We ran PET-OMat-S (machine-learned potential) on tetragonal intermetallic Au15AgSn4 (P4/mmm) (lattice parameters set to Pd15AgSn4 values) and found that its elastic constant C44 is 28.60 GPa, its Poisson's ratio (Hill average) is 0.454, its longitudinal speed of sound in a polycrystal is 3.912 km/s, its transverse speed of sound in a polycrystal is 1.141 km/s and its elastic Debye temperature is 152.6 K.
When La2FeIr4Ge3 (P-4m2) is calculated with PET-OMat-S (machine-learned potential) (remark: not the ground state), the shear modulus (Hill average) is 51.02 GPa, the Young's modulus (Hill average) is 136.6 GPa, the elastic constant C11 is 199.7 GPa, the elastic constant C12 is 110.2 GPa, the elastic constant C13 is 109.7 GPa and the elastic constant C33 is 207.6 GPa.
When tetragonal NbIrGe (niobium iridium germanide) (P-42m) is calculated with DFT-HSE06, the density of states within about 0.4 eV of the Fermi level is 0.110 states/eV per atom.
When Cs2LiInCl6 (Fm-3m) is calculated with TPSS (remark: doubtful), the hole mass (harmonic mean over directions) is 1.537 m_e.